compound, system, functional, remark, desorption energy of the gas-phase product [eV]
OH-terminated amorphous SiO2 (4.1 OH nm⁻²), "etch step (*O)SiF3 + PF5(g) → *OPF4 + SiF4(g) (PF5 breaking the last Si-O back bond; once the site has reacted with 2 HF), initial d(Si-F) = 1.56, 1.57, 1.57 Å and d(Si-O) = 1.60 Å at the reacting Si, 1.60 Å bond broken, cell area 1.45 nm²", r2SCAN+rVV10, "not checked against measurements; a better way to the gas may need less; one patch of a glass that a learned potential made; one site of one small amorphous model; the surface is metastable, as it has a lower form", 0.37